DFT results

Na3AgTe4O14 (C2/m) by r2SCAN → energy of mixing from Ag2Te2O7 and Na2Te2O7 in the Imma structure -2.476 meV/atom